Relaxed structures from a DFT study of a free-standing 0.83 nm diameter [2-1-10] nanowire of TaSi2 (P6222); 18 atoms per repeat

They can include metastable forms, forms that only their symmetry keeps from distorting, and reference structures, such as a clean host or a free molecule. Many lattices were held, and may come from another functional.

A wire (12 Si and 6 Ta atoms), relaxed in PBEsol:
18
Lattice="4.7827 0 0 0 18.3 0 0 -9.15 15.8483" pbc="T F F"
Si 4.761 3.156 4.478
Si 4.753 5.598 4.663
Ta 2.381 4.225 4.846
Si 1.161 1.858 6.213
Si 3.55 7.649 6.502
Si 3.52 5.275 6.81
Ta 1.159 6.654 6.814
Ta 3.511 2.63 6.899
Si 0.996 4.114 6.912
Si 3.777 4.116 8.937
Ta 1.262 2.632 8.953
Si 1.253 5.277 9.036
Ta 3.614 6.656 9.031
Si 1.223 7.651 9.342
Si 3.612 1.861 9.64
Ta 2.392 4.231 11.002
Si 0.021 5.605 11.183
Si 0.012 3.163 11.373

A wire (12 Si and 6 Ta atoms), relaxed in PBEsol:
18
Lattice="4.7827 0 0 0 18.3 0 0 -9.15 15.8483" pbc="T F F"
Si 0.033 3.318 4.63
Si 4.75 5.832 4.63
Ta 2.391 4.575 4.819
Si 1.146 1.655 6.341
Si 3.637 7.495 6.342
Ta 3.53 2.56 6.881
Si 1.104 3.997 6.853
Si 3.679 5.153 6.853
Ta 1.253 6.59 6.881
Ta 1.253 2.56 8.967
Si 3.679 3.997 8.995
Si 1.104 5.153 8.995
Ta 3.53 6.59 8.967
Si 3.637 1.655 9.507
Si 1.146 7.495 9.507
Ta 2.391 4.575 11.029
Si 4.75 3.318 11.218
Si 0.033 5.832 11.218

A wire (12 Si and 6 Ta atoms), relaxed in r2SCAN:
18
Lattice="4.7827 0 0 0 18.3 0 0 -9.15 15.8483" pbc="T F F"
Si 4.766 3.145 4.45
Si 4.769 5.571 4.634
Ta 2.385 4.21 4.841
Si 1.176 1.881 6.188
Si 3.55 7.66 6.517
Si 3.534 5.281 6.79
Ta 1.16 6.66 6.802
Ta 3.524 2.626 6.902
Si 1.001 4.124 6.918
Ta 1.249 2.628 8.95
Si 3.772 4.126 8.93
Ta 3.612 6.662 9.042
Si 1.239 5.283 9.057
Si 1.222 7.662 9.326
Si 3.597 1.884 9.666
Ta 2.389 4.216 11.008
Si 0.004 5.578 11.212
Si 0.007 3.152 11.4
